When a (110)-oriented surface of MoGeSi (I4mm) (t_film = 9.3 Å) is calculated with PBEsol+SOC, the density of states within about 0.2 eV of the Fermi level is 0.554 states/eV per atom. When a (100)-oriented surface of Ti4CS (I-4m2) (t_film = 8.9 Å) is calculated with PBEsol, the density of states within about 0.2 eV of the Fermi level is 0.775 states/eV per atom. We ran LDA on a (110)-oriented surface of B2 NiAl (t_film = 10.1 Å) and found that its density of states within about 0.2 eV of the Fermi level is 0.473 states/eV per atom. When a (111)-oriented surface of AuSn2 (Fm-3m) (t_film = 7.7 Å) is calculated with r2SCAN+SOC, the density of states within about 0.2 eV of the Fermi level is 0.366 states/eV per atom. When a (100)-oriented film of PdNi5 (slab thickness ca. 8 Å, Miller indices {110} in the underlying cubic lattice, Pt substitution at the outermost Ni positions) is calculated with PBE, the density of states within about 0.2 eV of the Fermi level is 1.464 states/eV per atom, the spin polarisation near the Fermi level is -59.08 % and the largest spin moment on one atom is 0.803 μB. When a (010)-oriented surface of YSc5N6 (Cmmm) (t_film = 20.4 Å) is calculated with PBEsol, the density of states within about 0.2 eV of the Fermi level is 0.022 states/eV per atom. We ran PBEsol on the (100) surface of SrPd2Ge2 (I4/mmm) (6.5 Å film) and found that its density of states within about 0.2 eV of the Fermi level is 0.538 states/eV per atom. We ran vdW-DF-cx on a (110)-oriented surface of L10 IrV (t_film = 5.8 Å) and found that its density of states within about 0.2 eV of the Fermi level is 1.227 states/eV per atom. When CoV2Se4 (C2/m) is calculated with PBEsol, the density of states within about 0.2 eV of the Fermi level is 0.721 states/eV per atom. When a (11-20)-oriented surface of Ag2F (P-3m1) (t_film = 4.3 Å) is calculated with LDA, the density of states within about 0.2 eV of the Fermi level is 0.242 states/eV per atom. When a (010)-oriented surface of ordered W0.5Mo0.5 (Cmmm) (t_film = 8.9 Å) is calculated with AM05, the density of states within about 0.2 eV of the Fermi level is 0.838 states/eV per atom. When the (110) surface of RhCo4 (I4/m) (7.9 Å film) is calculated with RPBE, the density of states within about 0.2 eV of the Fermi level is 1.168 states/eV per atom, the spin polarisation near the Fermi level is -59.77 % and the largest spin moment on one atom is 2.035 μB. When a (010)-oriented surface of PtNiSi2 (Pmc21) (t_film = 17.3 Å) is calculated with PBEsol, the density of states within about 0.2 eV of the Fermi level is 0.429 states/eV per atom. We ran PBE on a (001)-oriented film of TiCu (approx. thickness 12 Å, W instead of the outermost Ti) and found that its density of states within about 0.2 eV of the Fermi level is 0.924 states/eV per atom. We ran optB88-vdW on a (101)-oriented surface of YTi2Ga4 (I4/mmm) (t_film = 4.2 Å) and found that its density of states within about 0.2 eV of the Fermi level is 1.578 states/eV per atom. We ran PBEsol on a (111)-oriented surface of L12 Pt3Zn (t_film = 6.7 Å) and found that its density of states within about 0.2 eV of the Fermi level is 0.991 states/eV per atom. When a (100)-oriented surface of C49 TiSi2 (t_film = 7.0 Å) is calculated with PBEsol, the density of states within about 0.2 eV of the Fermi level is 0.591 states/eV per atom. We ran r2SCAN on the (110) surface of L10 MnGa (P4/mmm) (7.7 Å film) and found that its density of states within about 0.2 eV of the Fermi level is 0.609 states/eV per atom, its spin polarisation near the Fermi level is -34.94 % and its largest spin moment on one atom is 3.702 μB. We ran r2SCAN on the (001) surface of HfTa2Ge6 (C222) (6.8 Å film) and found that its density of states within about 0.2 eV of the Fermi level is 0.678 states/eV per atom. We ran PW91 on a (11-20)-oriented film of TaC (thickness t ≈ 8 Å) (remark: doubtful) and found that its density of states within about 0.2 eV of the Fermi level is 0.367 states/eV per atom. We ran r2SCAN on the (100) surface of CeNi2GaAs (I4mm) (6.1 Å film) (remark: doubtful) and found that its density of states within about 0.2 eV of the Fermi level is 1.695 states/eV per atom. When the (11-20) surface of AgCuAl3 (P3m1) (8.4 Å film) is calculated with PBEsol, the density of states within about 0.2 eV of the Fermi level is 0.328 states/eV per atom. We ran r2SCAN+SOC on RuPb2 (P42/mnm) (remark: doubtful) and found that its density of states within about 0.2 eV of the Fermi level is 0.219 states/eV per atom. We ran PBEsol on the (10-10) surface of α-Ti (P63/mmc) (10.1 Å film) and found that its density of states within about 0.2 eV of the Fermi level is 1.605 states/eV per atom.